DFT results

Task: estimate the MACE-MPA-0+D3(BJ) (machine-learned potential) result for ordered Ba₀.₅Ca₀.₅O (P6₃/mmc).
Answer: Hill shear modulus 48.83 GPa, E_VRH 123.1 GPa, C11 143.0 GPa, C12 57.01 GPa, C13 47.67 GPa and C33 184.3 GPa

Q: What does N12 give for BeOsPb (I4mm)?
A: The Hill shear modulus is 87.11 GPa, the E_VRH is 216.7 GPa, the C11 is 300.7 GPa, the C12 is 105.2 GPa, the C13 is 57.41 GPa and the C33 is 242.9 GPa.

Task: estimate the PET-OMat-S (machine-learned potential) result for Nb₂Si₂Ta (P4/mbm).
Answer: Hill shear modulus 109.0 GPa, E_VRH 275.9 GPa, C11 341.0 GPa, C12 139.6 GPa, C13 128.7 GPa and C33 296.1 GPa

Task: estimate the GGA-PBEsol result for GeHf₄Ni (I422).
Answer: Hill shear modulus 34.16 GPa, E_VRH 94.67 GPa, C11 190.8 GPa, C12 115.3 GPa, C13 123.9 GPa and C33 145.7 GPa

Task: estimate the GGA-PBEsol result for BiKO₈W₂ (I-4).
Answer: Hill shear modulus 25.65 GPa, E_VRH 69.10 GPa, C11 113.2 GPa, C12 77.60 GPa and C13 50.39 GPa

Task: estimate the SevenNet-l3i5 (machine-learned potential) result for Bi2CrInO6 (R3).
Answer: Hill shear modulus 42.72 GPa, E_VRH 113.1 GPa, C11 191.9 GPa, C12 116.0 GPa, C13 64.15 GPa and C33 131.9 GPa

Task: estimate the optPBE-vdW result for Ag₂KRbSe₂ (P-3m1).
Answer: Hill shear modulus 16.32 GPa, E_VRH 41.05 GPa, C11 71.44 GPa, C12 31.71 GPa, C13 12.86 GPa and C33 29.59 GPa

Q: What does PET-OMat-S (machine-learned potential) give for Ti2InB6 (R-3m)?
A: The Hill shear modulus is 151.9 GPa, the E_VRH is 364.3 GPa, the C11 is 476.9 GPa, the C12 is 59.33 GPa, the C13 is 115.2 GPa and the C33 is 303.5 GPa.

Q: What does GGA-PBEsol give for Cu2Al2SO3 (Cm)?
A: The Hill shear modulus is 51.04 GPa, the E_VRH is 136.7 GPa, the Hill-averaged Poisson ratio is 0.339, the longitudinal wave velocity of the polycrystalline aggregate is 6.563 km s⁻¹, the speed of sound (shear waves, polycrystal) is 3.239 km s⁻¹ and the Debye temperature ΘD from the average sound velocity is 484.7 K.

Q: What does PET-OMat-S (machine-learned potential) give for AlNiZn (Imma)?
A: The Hill shear modulus is 63.89 GPa, the E_VRH is 160.5 GPa, the Hill-averaged Poisson ratio is 0.256, the longitudinal wave velocity of the polycrystalline aggregate is 5.929 km s⁻¹, the speed of sound (shear waves, polycrystal) is 3.395 km s⁻¹ and the Debye temperature ΘD from the average sound velocity is 454.5 K.

Q: What does PET-MAD-S 1.6 (machine-learned potential) give for N₃ScW (Pmc2₁)?
A: The Hill shear modulus is 66.44 GPa, the E_VRH is 176.3 GPa, the Hill-averaged Poisson ratio is 0.327, the longitudinal wave velocity of the polycrystalline aggregate is 5.826 km s⁻¹, the speed of sound (shear waves, polycrystal) is 2.956 km s⁻¹ and the Debye temperature ΘD from the average sound velocity is 432.9 K.

Q: What does GGA-PBEsol give for MgO₅SiZr (Cc)?
A: The Hill shear modulus is 59.03 GPa, the E_VRH is 150.4 GPa, the Hill-averaged Poisson ratio is 0.274, the longitudinal wave velocity of the polycrystalline aggregate is 7.082 km s⁻¹ and the speed of sound (shear waves, polycrystal) is 3.950 km s⁻¹.